Calculated properties

formula, space group, case, method, result
BaAg5, #191, "Ag-site Zn (ZnAg) (6-fold site), doped with 3.33% zinc and biaxially strained by -0.8% in the (0001) plane", GGA-PBEsol, density of states within about 0.4 eV of the Fermi level 0.435 states/eV per atom
Mg2CdO3, #164, "O-site N (NO) (next to 3 Cd and 3 Mg), on 1 of 12 sublattice sites", HSE, theoretical gap between filled and empty levels 0.000 eV